First-principles data

| Crystal | Symmetry | Method | Result |
|---|---|---|---|
| Al$_9$Sr$_{19}$N$_9$ (6 0 $\bar{1}$) | C2/m | r2SCAN+rVV10 | surface energy γ 0.80 J/m² |
| alpha-ThSi$_2$ (0 0 1) | - | DFT (r2SCAN) | surface energy γ 0.95 J/m² |
| Al$_2$CaO$_4$ (1 0 1) | P2$_1$/m | r2SCAN+rVV10 | surface energy γ 1.39 J/m² |
| AgRe$_2$Hf$_3$ | P4/mmm | DFT (r2SCAN) | B$_0$ 160 GPa |